Computed values

Q: What does r2SCAN give for Sc on Ga's site next to interstitial Be in wurtzite GaN in P63mc (charge +2)?
A: The Bader atomic charge at a single N site (distance to defect centre: 0.3 Å) is -1.90 e, the Ga Bader charge (mean of 2 atoms, 2.0 Å from defect centre) is 1.57 e, the Bader atomic charge at a single Ga site (distance to defect centre: 2.2 Å) is 1.60 e, the N Bader charge (mean of 2 atoms, 3.0 Å from defect centre) is -1.84 e, the Bader atomic charge at a single N site (distance to defect centre: 3.1 Å) is -1.65 e and the N Bader charge (mean of 3 atoms, 3.3 Å from defect centre) is -1.64 e.

Q: What does harmonic transition-state theory on rev-vdW-DF2 give for Ru(acac)3* ⟶ Ru(CH₃C(O)CHC(CH₂)O)(acac)2* + H* over Ru(0001) at a precoverage of 5.7 CO nm⁻² (1.59 nm² cell, acac: acetylacetonate) (remark: this method missed its lab check on clean surfaces' barriers; any barrier to entering the layer is left out; may be too fast, as any rise to the separated fragments isn't counted)?
A: The log10(sr) at 300 °C, with sr the reactive sticking coefficient without blocking by the layer is 0.0.

Task: estimate the PBEsol result for PbTiO₃ perovskite ((110)-oriented film under 0% biaxial strain, space group P1, pseudocubic setting with a ≤ b) (remark: not checked against measurements).
Answer: average a-axis polar displacement of titanium atoms 0.009 Å, b component of the average Ti polar displacement 0.282 Å and average polar displacement of Ti along c 0.097 Å

Q: What does rev-vdW-DF2 give for the band of the twist of CH2 bonded to C and Ir (mixed with the bend of CH bonded to two C, Ir and Pt; one mode per cell) at the reacting site after the step Pt(MeCp)Me3 → C9H15Pt* + H* (Pt(MeCp)Me3 dissociates at a C-H bond of the ring's methyl) on bare Ir(111) (1.0 nm² cell) (remark: such values missed their lab check in r2SCAN+rVV10; the product may have lower forms)?
A: The harmonic frequency is 992 cm⁻¹.

Task: estimate the r2SCAN+rVV10 result for a surface Cu atom (bonded to 9 Cu, and to O of the adsorbate; 0.2 Å above the adsorbate-free surface's top heavy atom; one of 2 alike) beside intact adsorbed Hf(OtBu)4 on clean Cu(111) (0.67 nm⁻² coverage).
Answer: minimum Cu–Cu bond length 2.52 Å, Cu-Cu bond length (max) 2.68 Å and Cu–O bond length to the adsorbate 2.05 Å

Task: estimate the r2SCAN+rVV10 result for the short-circuited Ru(0001)/Pca2_1-Hf₀.₅Zr₀.₅O₂(001)/Ru(0001) heterostructure (8 cation planes thick, ordered alloy, hcp Ru strained to fit the film, abrupt single-domain model, polarization counted from cubic fluorite, polarized from bottom to top, with one O moved from the film's outermost layer into the electrode at the bottom interface, one per 79 Å², neutral cell, planes counted from the interface that the polarization points away from) (remark: not checked against measurements; the electrode is strained by up to 5.9%).
Answer: electronic density of states D(EF) in cation layer 1 0.060 per eV per cation, electronic density of states D(EF) in cation layer 2 0.0038 per eV per cation, electronic density of states D(EF) in cation layer 3 0.00022 per eV per cation, electronic density of states D(EF) in cation layer 4 1.8e-05 per eV per cation, electronic density of states D(EF) in cation layer 5 4.9e-05 per eV per cation and electronic density of states D(EF) in cation layer 6 0.00056 per eV per cation

Task: estimate the HSE06 on r2SCAN geometries result for an In atom (with a share of the trapped electrons; neighbours O at 2.10, 2.13, 2.17 and 2.24 Å; nearest metal In at 2.99 Å; 2.02 Å from the defect) at an O vacancy (charge 0; the missing O was bonded to 3 In; nearest metals In at 1.7 Å, In at 2.0 Å, In at 2.2 Å, In at 3.2 Å and In at 3.3 Å) in amorphous InGaO_x (In/Ga = 2/1) (remark: such values missed their lab check, which had only other elements; a learned potential made the glass; the sign means little, as η is near 1).
Answer: indium-115 quadrupolar coupling C_Q -118 MHz and η (EFG) 0.76

Q: What does LAK on r2SCAN geometries give for Mn-doped InP (F-43m, 6.1×10²⁰ cm⁻³, 3.12% of In sites substituted) (supercell with periodic neutral dopants, lattice constants from r2SCAN+rVV10 for the undoped host, -43m site, no spin-orbit) (remark: not checked against measurements)?
A: The Mn share of the CB edge is 0.4 % and the Ec(minority spin) − Ec(majority spin) is 0.005 eV.

Task: estimate the r2SCAN+rVV10 result for the reaction O(surface) + 2 HBr(g) → 2 Br(surface) + H2O(g) on surface obtained from clean α-Al₂O₃(11̄02) by exchanging 0.8 O/nm² for 2 Br apiece (1.22 nm² slab cell) (remark: not checked against measurements).
Answer: mean energy of reaction for building up this coverage from zero -1.14 eV

Task: estimate the binary-encounter-Bethe (BEB) theory on G0W0 levels//ωB97X-D3(BJ) result for gaseous PbCl (name: lead monochloride) (remark: not checked against measurements; too low, as an outer core shell is left out).
Answer: electron-impact TICS at 8 eV 0.292 Å², electron-impact TICS at 10 eV 0.843 Å², electron-impact TICS at 12 eV 1.63 Å², electron-impact TICS at 15 eV 3.24 Å², electron-impact TICS at 20 eV 5.36 Å² and electron-impact TICS at 30 eV 7.66 Å²

Q: What does one-shot HSE06 on r2SCAN+rVV10 orbitals and geometries give for a polar o-phase (Pca21) Hf₀.₅Zr₀.₅O₂ (011) film with 12 layers of metal ions and vacuum on both sides (c as the polar axis, Hf and Zr alternating plane by plane, 37 Å² slab cell with 1 × (F replacing O on its negative face plus F⁻ added on its positive face)) (remark: not checked against measurements; the bare film is only metastable)?
A: The formation energy per surface charge pair from the bare film and HF, with H₂O as byproduct (negative values are favorable) is -4.637 eV and the ΔIP vs. bare film (bulk VBM reference, mean of both surfaces) is 1.10 eV.

Task: estimate the DD-r2SCAN result for an antimony dopant on a gallium site in zinc-blende gallium(III) arsenide in No. 216 (spin magnetic moments of 0 and 1 μB in charge states +2 and +1, respectively).
Answer: trap level Et − Ev (2+/+) 0.71 eV and trap depth Ec − Et (2+/+) 0.64 eV

Task: estimate the r2SCAN on HSE06 geometries result for a complex of a gallium dopant on a silicon site and a sodium interstitial defect in α-quartz silicon dioxide in No. 154 (charge +1, spin 1/2, about C1 symmetry, nucleus: O with 1 Si at 1.70 Å and 1 Ga at 1.97 Å, with the most spin) (remark: HSE06, which gave the structure, may spread the hole too far; in a test radical the isotropic part was over 25% off the all-electron value).
Answer: isotropic hyperfine parameter a for ¹⁷O -84.5 MHz and ¹⁷O dipolar hyperfine coupling T (A∥ = a_iso + 2T) -108 MHz

Q: What does r2SCAN with half a core hole give for an O atom (of a hydroxyl; neighbours Zn at 1.96 Å (which has 4 O), Zn at 2.04 Å (4 O), Zn at 2.12 Å (4 O); H at 0.979 Å; 0.98 Å from the defect) at interstitial H (charge +1; as a hydroxyl; nearest metals Zn at 2.4 Å, Zn at 2.4 Å, Zn at 2.6 Å, Ga at 2.7 Å and Zn at 2.7 Å) in amorphous GaZnO_x (Ga/Zn = 1/1) (spectrum broadened by 1 eV, photon energies calibrated using the experimental ZnO peak) (remark: not checked against measurements; a learned potential made the glass; includes a lasting rearrangement of the glass)?
A: The oxygen K-edge photoabsorption cross section at peak 1 of 2 is 1.44 Mb and the oxygen K-edge photoabsorption cross section at peak 2 of 2 is 0.69 Mb.

Task: estimate the r2SCAN result for an O atom (neighbours Zn at 1.89 Å (which has 3 O), Zn at 1.96 Å (4 O), Zn at 2.00 Å (4 O), Zn at 2.05 Å (4 O); 3.11 Å from the defect) at an O vacancy (charge 0; the missing O was bonded to 2 In and 2 Zn; nearest metals In at 1.5 Å, Zn at 1.9 Å, Zn at 2.4 Å, In at 2.5 Å and Zn at 2.9 Å) in amorphous InZnO_x (In/Zn = 1/2) (remark: such values missed their lab check; a learned potential made the glass; includes a lasting rearrangement of the glass).
Answer: oxygen-17 quadrupolar coupling C_Q 2.31 MHz and η (EFG) 0.38

Task: estimate the LAK on r2SCAN geometries result for an O atom (bonded to 3 In and 1 Zn; 2.91 Å from the defect) at interstitial H (charge -1; as H on metal; nearest metals In at 1.8 Å, In at 2.1 Å, In at 2.8 Å, In at 3.1 Å and In at 3.2 Å) in amorphous In-Zn oxide (In:Zn = 5:1) (remark: such values missed their lab check; a learned potential made the glass; usually not the lowest form at this charge).
Answer: oxygen-17 quadrupolar coupling C_Q 2.72 MHz

Task: estimate the r2SCAN+rVV10//rev-vdW-DF2 result for RuF₅ adsorbed on the Al-terminated RuAl(100) surface pre-covered by 22.3 Ru nm⁻² (slab cell with a surface area of 1.07 nm²) (remark: the same calculation in rev-vdW-DF2 missed its lab check on clean surfaces; the layer rearranges into a lower form than its reference; an adsorbed state may be short-lived; it may split as it lands; the layer has a lower arrangement that the search missed; the layer is metastable).
Answer: adsorption energy (negative values indicate binding) -6.40 eV and change in adsorbate binding energy from the clean surface (positive = weakened, negative = strengthened) 2.81 eV

Q: What does PBEsol on rescaled r2SCAN geometries give for a freestanding 5.08-nm-thick (110)-oriented thin film of IrAl in No. 221 (at 300 K, for charge transport in the [11̄0] direction in a slab of 24 atomic planes) (remark: not checked against measurements)?
A: The G_ball/W (ΔEF = -0.2 eV) is 16.7 G₀/nm, the G_ball/W (ΔEF = -0.1 eV) is 17.4 G₀/nm, the G_ball/W (ΔEF = +0.1 eV) is 18.6 G₀/nm and the G_ball/W (ΔEF = +0.2 eV) is 22.9 G₀/nm.

Q: What does r2SCAN give for a Ga atom (neighbours O at 1.84, 1.87 and 1.87 Å; H at 1.56 Å; nearest metal Zn at 3.08 Å; 1.56 Å from the defect) at an O vacancy holding one H (charge +1; as H on metal; the missing O was bonded to 2 Ga and 1 Zn; nearest metals Ga at 1.8 Å, Zn at 2.1 Å, Ga at 2.7 Å, Ga at 3.6 Å and Ga at 3.6 Å) in amorphous GaZnO_x (Ga/Zn = 2/1) (remark: not checked against measurements; a learned potential made the glass; without the cell's charged background, about 0.2 eV higher per unit of positive charge; with the core hole its sign may differ)?
A: The initial-state Ga 1s core-level shift (CLS) from the mean Ga binding energy in the defect-free film is -0.09 eV and the initial-state Ga 1s core-level binding energy shift relative to the same atom in the defect-free structure is 0.01 eV.

Task: estimate the harmonic transition-state theory on RPBE//rev-vdW-DF2 result for the reaction MoH2(EtCp)2* → MoH2(cyclo[C(CH2CH2)CHCHCHCH])(EtCp)* + H* on Mo(110) precovered with 9.1 O per nm² (slab cell with a surface area of 1.75 nm²) (remark: an adsorbate's ring lies on the surface, and has nearly left its metal; may be too fast, as any rise to the separated fragments isn't counted).
Answer: log10 of the forward rate coefficient in s⁻¹ at 200 °C -3.0, log10 of the forward rate coefficient in s⁻¹ at 300 °C -0.5 and log10 of the forward rate coefficient in s⁻¹ at 400 °C 1.3

Task: estimate the r2SCAN+rVV10 result for the band of the Si-O stretch of OH bonded to Si (mixed with the bend of OH bonded to Si; motion of the slab's own bonds; the lower in wavenumber of 2 such; one mode per cell) at the reacting site after the step H2O(g) → OH* + H* (at the two atoms of one dimer (bare Si and bare Ge)) on otherwise H-covered Si(001)-2×1 (2.4 nm² cell) (remark: the product may have lower forms).
Answer: average bond length for the stretching mode 1.659 Å, Cartesian spring constant between the bonded atoms along the internuclear axis 24.4 eV/Å² and relative contribution of the named vibration to the band 45 %

Q: What does r2SCAN-D4/SMD//B3LYP-D4 with no outer waters give for the aqueous conversion of [Ba(C3H3O4)(H2O)8]⁺ (capped square antiprismatic, singlet, ligand bound by 1 carboxyl O, protonated at carboxyl O) to [Ba(C3H3O4)(H2O)7]⁺ (dodecahedral, singlet, ligand bound by 1 carboxyl O, protonated at carboxyl O) (balanced by liquid water; ligand, in any protonation state: malonate) (remark: not checked against measurements)?
A: The standard-state Gibbs free energy change (25 °C) is -5.7 kJ mol⁻¹.

Q: What does optB86b-vdW on r2SCAN geometries give for Bi migration by the vacancy mechanism in Pd2Si in P-62m (on Pd's site, paired with a vacancy of Pd) (remark: not checked against measurements; activation energies built on it missed their lab check)?
A: The migration energy in the (001) plane is 1.29 eV, the upper bound on the 3D migration barrier is 2.35 eV and the highest saddle-point energy for solute jumps, relative to the most stable solute–vacancy pair is 1.17 eV.

Task: estimate the BEEF-vdW on rev-vdW-DF2 geometries result for an ordered monolayer of the thiol C10H5F17S (R-SH → RS* + H*, R = 1H,1H,2H,2H-perfluorodecyl, H* on a surface anion) on bare (101̄0) surface of AlN (surface density 3.24 molecules per nm², 1 in each cell) (remark: this kind of calculation missed its lab check; such changes were mostly too negative).
Answer: coating-induced work function change Δφ from the vacuum level shift under flat-band conditions 0.75 eV

Task: estimate the rev-vdW-DF2 result for the band of the C-C stretch of CH3 bonded to C (mixed with the rock of CH3 bonded to C; the 2nd highest in wavenumber of 3 such; 2 modes per cell) at the reacting site after the step N-H* + Mo(NtBu)2(NMe2)2 → N-Mo(NtBu)2(NMe2)* + HNMe2 on (0001)-oriented β-Si₃N₄ with 6.0 NH₂ and 6.0 NH surface species per nm² (1.5 nm² per periodic cell) (remark: the product may have lower forms).
Answer: average bond length for the stretching mode 1.540 Å

Task: estimate the r2SCAN-D4//ωB97X-D3(BJ) result for the gas-phase protolysis MoH2(EtCp)2 + CH3OH → MoH2(CH3O)(EtCp) + EtCpH (EtCpH: 1-ethylcyclopentadiene) (remark: the same calculation in ωB97M-V missed its lab check on activation energies; the saddle lies below the separated products; part of the path wasn't followed, so the barrier may be higher).
Answer: enthalpy of the singlet transition state relative to the separated reactants at 298 K 120.1 kJ mol⁻¹

Task: estimate the r2SCAN ΔSCF result for a complex of a sulfur dopant on an oxygen site and a gallium self-interstitial in monoclinic gallium(III) oxide (charge +3, on the Ga site with 4 O at 1.84 to 1.87 Å and the O site with 3 Ga at 1.84 to 1.94 Å, atom: S with 4 Ga at 2.22 to 2.59 Å and 4 O at 2.85 to 2.87 Å, part of the defect) (remark: such values missed their lab check, which had only other elements).
Answer: ΔEB(S 2p) relative to S_O (q = 0) 1.01 eV, initial-state component of the S 2p XPS chemical shift, referenced to sulfur substituting for oxygen in the 0 charge state 1.08 eV and final-state relaxation contribution to the S 2p BE shift (reference: S on the O sublattice at charge 0) -0.07 eV

Q: What does RPBE-D3(0) on r2SCAN+rVV10 geometries give for one Si atom on free-standing monovacancy (V_C) graphene (remark: barely checked against measurements)?
A: The ΔE_trap at the deepest site (relative to a pristine-sheet adatom, negative if trapped) is -7.54 eV.

Task: estimate the r2SCAN result for an extra Au atom in amorphous TiN (relaxed from the largest voids, mean over sites) (remark: this method missed its lab check; a learned potential made the glass; other atoms move most in some hops; some hops don't start from their lowest state; an estimate, as the glass settled further at some sites; the glass settled further at some sites; single hops understate the barrier to diffusion).
Answer: insertion energy at the transition state of the easiest hop, with respect to bulk Au 4.05 eV

Task: estimate the HSE06 on r2SCAN+rVV10 geometries result for wurtzite-type GaN with beryllium substituted on 25% and hafnium on 25% of the cation sites (stress-free, one Ga₂₄Be₁₂Hf₁₂N₄₈ SQS, most favourable unconstrained ferroelectric reversal path identified in a cell of 48 f.u.) (remark: not checked against measurements).
Answer: energy barrier for polarization reversal 58.0 meV per formula unit

Task: estimate the ωB97M-V//ωB97X-D3(BJ) result for gaseous Pt(Me-amd) (name: (N,N'-dimethylacetamidinato)platinum) (remark: not checked against measurements).
Answer: adiabatic EA with rearrangement of the anion 1.74 eV

Task: estimate the ωB97M-V//ωB97X-D3(BJ) result for the reactant complex of the gas-phase ligand exchange Co(acac)2 + AlH(CH3)2 → CoH(acac) + Al(acac)(CH3)2 (quartet; acac: acetylacetonate) (remark: not checked against measurements).
Answer: enthalpy relative to the separated reactants at 298 K -98.5 kJ mol⁻¹